| formula | system | method | remark | Bader charge of the attacked P [e] | Bader charge of the double bond's O [e] | Bader charge of the molecule's attacking H [e] | Bader charge of the transferred H [e] |
|---|---|---|---|---|---|---|---|
| PSG with a 1:8 P:Si atomic ratio (modeled as Si32P4O74) | reaction P=O + H2 → P(H)-OH of one molecule with one P=O bond, at one 1.45 Å bond picked as typical, with the attacked P bonded to O at 1.45, O at 1.55, O at 1.58 and O at 1.58 Å, and the double bond's O to 1 P, at the transition state | r²SCAN+rVV10 | the glass is a bond-switching model | 3.66 | -1.39 | -0.44 | 0.46 |